Calculated properties

interstitial O near the interfaces of SiO2 on 4H-SiC(0001) and (000-1) (0.4 Å into the amorphous SiO2 from interface 2, the C face, (000-1), of 4H-SiC against SiO2, bonded to 1 C + 1 Si at charge +1, bonded to 3 Si at charge -2) was studied in HSE (remark: one site in one model; one charge is only metastable; this method missed its lab check; includes rebonding), where its vertical charge transition level (charge -1 to 0) above the valence-band maximum of 4H-SiC equals 0.76 eV, its E_relax after vertical transition (-1 → 0) equals 2.99 eV and its configuration coordinate displacement ΔQ for the 0/-1 transition equals 7.4 amu^½ Å.